First-principles data

monoclinic CrLi₃O₃F (P2/m, No. 10) was studied in r2SCAN+U, where its magnetic moment equals 0.00 μB per atom.
Within DFT-r2SCAN, BaHf2O5 (Cmmm) is found to have a magnetic moment of 0.00 μB per atom.
Within DFT-r2SCAN, cubic ZnNaP (F-43m, No. 216) is found to have a magnetic moment of 0.00 μB per atom.
Zr2BCl2 (P-3m1) was studied in r2SCAN+D4, where its magnetic moment equals 0.00 μB per atom.
tetragonal ZrRb₂OCl₄ (P4/mmm, No. 123) was studied in r2SCAN+rVV10, where its magnetic moment equals 0.00 μB per atom.
cubic ZnNiLiGe (F-43m, No. 216) was studied in DFT-r2SCAN, where its magnetic moment equals 0.00 μB per atom.
trigonal PtAg₂Br₆ (P-31m, No. 162) was studied in r2SCAN+rVV10, where its magnetic moment equals 0.00 μB per atom.
HfSe (P-6m2) was studied in DFT-PBE, where its magnetic moment equals 0.00 μB per atom.
orthorhombic Li₂B₂S₅ (Cmcm, No. 63) was studied in DFT-r2SCAN, where its magnetic moment equals 0.00 μB per atom.
monoclinic AuRbCl₃ (C2/m, No. 12) was studied in r2SCAN+rVV10, where its magnetic moment equals 0.00 μB per atom.
HfSnN2 (R3m) was studied in optB86b-vdW, where its magnetic moment equals 0.00 μB per atom.
monoclinic Si₃H₂S (P2₁/m, No. 11) was studied in HSE06+D3, where its magnetic moment equals 0.00 μB per atom.
Within DFT-r2SCAN, orthorhombic Ni₂TcHf₃Sb₃ (Imm2, No. 44) is found to have a magnetic moment of 0.00 μB per atom.
Within DFT-r2SCAN, rhombohedral Ti₂LiSbO₆ (R3, No. 146) is found to have a magnetic moment of 0.00 μB per atom.
trigonal ThCu₂CaS₄ (P-3m1, No. 164) was studied in DFT-r2SCAN, where its magnetic moment equals 0.00 μB per atom.
Ti4Rh3 (R-3) was studied in DFT-r2SCAN, where its magnetic moment equals 0.00 μB per atom.